DFT results

Q: What does transition-state theory on ωB97M(2)//PBE0-D3(BJ) give for the gas-phase reaction PEt3 + HF → PEt2F + C2H6 (remark: not checked against measurements; the barrier from the reactants' complex may be much higher)?
A: The common logarithm of the pseudo-unimolecular rate constant in s⁻¹ at 200 °C with the co-reactant at 100 Pa is -24.6, the common logarithm of the pseudo-unimolecular rate constant in s⁻¹ at 300 °C with the co-reactant at 100 Pa is -19.7 and the common logarithm of the pseudo-unimolecular rate constant in s⁻¹ at 400 °C with the co-reactant at 100 Pa is -16.3.

Q: What does transition-state theory on ωB97M-V//PBE0-D3(BJ) give for the gas-phase reaction Fe(hfac)3 + H2O → Fe(OH)(hfac)2 + Hhfac (hfac: hexafluoroacetylacetonato) (remark: not checked against measurements; the saddle lies below the separated products; a ground state's spin is unsure; the barrier from the reactants' complex may be much higher)?
A: The common logarithm of the pseudo-unimolecular rate constant in s⁻¹ at 200 °C with the co-reactant at 100 Pa is -5.3, the common logarithm of the pseudo-unimolecular rate constant in s⁻¹ at 300 °C with the co-reactant at 100 Pa is -3.9 and the common logarithm of the pseudo-unimolecular rate constant in s⁻¹ at 400 °C with the co-reactant at 100 Pa is -3.0.

Q: What does transition-state theory on CCSD(T)//PBE0-D3(BJ) give for the gas-phase reaction Zr(OEt)4 + HF → ZrF(OEt)3 + EtOH (remark: not checked against measurements; the saddle lies below the separated products; the reactants first form a complex; the barrier from the reactants' complex may be much higher)?
A: The common logarithm of the pseudo-unimolecular rate constant in s⁻¹ at 200 °C with the co-reactant at 100 Pa is 6.8, the common logarithm of the pseudo-unimolecular rate constant in s⁻¹ at 300 °C with the co-reactant at 100 Pa is 6.0 and the common logarithm of the pseudo-unimolecular rate constant in s⁻¹ at 400 °C with the co-reactant at 100 Pa is 5.5.

Task: estimate the transition-state theory on PBE0-D3(BJ) result for the gas-phase reaction Zn(iPr)2 + H2O → Zn(iPr)(OH) + C3H8 (remark: not checked against measurements; the barrier from the reactants' complex may be much higher).
Answer: common logarithm of the pseudo-unimolecular rate constant in s⁻¹ at 200 °C with the co-reactant at 100 Pa -5.3, common logarithm of the pseudo-unimolecular rate constant in s⁻¹ at 300 °C with the co-reactant at 100 Pa -3.9 and common logarithm of the pseudo-unimolecular rate constant in s⁻¹ at 400 °C with the co-reactant at 100 Pa -2.9

Task: estimate the transition-state theory on ωB97M(2)//PBE0-D3(BJ) result for the gas-phase reaction InMe2(dmp) + NH3 → InMe2(NH2) + NMe2Pr (dmp: 3-dimethylaminopropyl) (remark: not checked against measurements; the barrier from the reactants' complex may be much higher).
Answer: common logarithm of the pseudo-unimolecular rate constant in s⁻¹ at 200 °C with the co-reactant at 100 Pa -10.8, common logarithm of the pseudo-unimolecular rate constant in s⁻¹ at 300 °C with the co-reactant at 100 Pa -8.5 and common logarithm of the pseudo-unimolecular rate constant in s⁻¹ at 400 °C with the co-reactant at 100 Pa -6.9

Q: What does transition-state theory on ωB97M(2)//PBE0-D3(BJ) give for the gas-phase reaction Ge(dmamp)2 + HF → GeF(dmamp) + Hdmamp (dmamp: 1-dimethylamino-2-methyl-2-propoxo) (remark: not checked against measurements; the reactants first form a complex; the barrier from the reactants' complex may be much higher)?
A: The common logarithm of the pseudo-unimolecular rate constant in s⁻¹ at 200 °C with the co-reactant at 100 Pa is 1.6, the common logarithm of the pseudo-unimolecular rate constant in s⁻¹ at 300 °C with the co-reactant at 100 Pa is 1.7 and the common logarithm of the pseudo-unimolecular rate constant in s⁻¹ at 400 °C with the co-reactant at 100 Pa is 1.8.

Q: What does transition-state theory on r2SCAN-D4//PBE0-D3(BJ) give for the gas-phase reaction RuF3 + SiH4 → RuHF2 + SiH3F (remark: not checked against measurements; the reactants first form a complex; oxidative addition wasn't searched)?
A: The common logarithm of the pseudo-unimolecular rate constant in s⁻¹ at 300 °C with the co-reactant at 100 Pa is 6.3 and the common logarithm of the pseudo-unimolecular rate constant in s⁻¹ at 400 °C with the co-reactant at 100 Pa is 5.8.

Task: estimate the transition-state theory on PBE0-D3(BJ) result for the gas-phase reaction WCl5 + H2 → WHCl4 + HCl (remark: not checked against measurements; spin-orbit coupling is treated only roughly).
Answer: common logarithm of the pseudo-unimolecular rate constant in s⁻¹ at 200 °C with the co-reactant at 100 Pa -6.7, common logarithm of the pseudo-unimolecular rate constant in s⁻¹ at 300 °C with the co-reactant at 100 Pa -4.8 and common logarithm of the pseudo-unimolecular rate constant in s⁻¹ at 400 °C with the co-reactant at 100 Pa -3.5

Task: estimate the transition-state theory on PBE0-D3(BJ) result for the gas-phase reaction Hf(NEt2)4 + HF → HfF(NEt2)3 + HNEt2 (remark: not checked against measurements; the reactants first form a complex; the barrier from the reactants' complex may be much higher).
Answer: common logarithm of the pseudo-unimolecular rate constant in s⁻¹ at 200 °C with the co-reactant at 100 Pa 6.5, common logarithm of the pseudo-unimolecular rate constant in s⁻¹ at 300 °C with the co-reactant at 100 Pa 5.7 and common logarithm of the pseudo-unimolecular rate constant in s⁻¹ at 400 °C with the co-reactant at 100 Pa 5.2

Task: estimate the transition-state theory on ωB97M-V//PBE0-D3(BJ) result for the gas-phase reaction SeH2 + H2O → SeH(OH) + H2 (remark: not checked against measurements; the barrier from the reactants' complex may be much higher).
Answer: common logarithm of the pseudo-unimolecular rate constant in s⁻¹ at 200 °C with the co-reactant at 100 Pa -37.3, common logarithm of the pseudo-unimolecular rate constant in s⁻¹ at 300 °C with the co-reactant at 100 Pa -30.1 and common logarithm of the pseudo-unimolecular rate constant in s⁻¹ at 400 °C with the co-reactant at 100 Pa -25.1

Q: What does transition-state theory on ωB97M(2)//PBE0-D3(BJ) give for the gas-phase reaction Mo(OEt)6 + NH3 → Mo(NH2)(OEt)5 + EtOH (remark: not checked against measurements; the barrier from the reactants' complex may be much higher)?
A: The common logarithm of the pseudo-unimolecular rate constant in s⁻¹ at 200 °C with the co-reactant at 100 Pa is -9.4, the common logarithm of the pseudo-unimolecular rate constant in s⁻¹ at 300 °C with the co-reactant at 100 Pa is -7.4 and the common logarithm of the pseudo-unimolecular rate constant in s⁻¹ at 400 °C with the co-reactant at 100 Pa is -6.1.

Q: What does transition-state theory on PBE0-D3(BJ) give for the gas-phase reaction Co(acac)3 + HF → CoF(acac)2 + Hacac (acac: acetylacetonato) (remark: not checked against measurements; the products need a change of spin; the barrier from the reactants' complex may be much higher)?
A: The common logarithm of the pseudo-unimolecular rate constant in s⁻¹ at 200 °C with the co-reactant at 100 Pa is -6.4, the common logarithm of the pseudo-unimolecular rate constant in s⁻¹ at 300 °C with the co-reactant at 100 Pa is -4.6 and the common logarithm of the pseudo-unimolecular rate constant in s⁻¹ at 400 °C with the co-reactant at 100 Pa is -3.3.